## Sr3ZnO4 in Cmmm, (201) surface, ending in O over Sr3ZnO2, from the bulk band edges
r²SCAN results
EA: 1.93 eV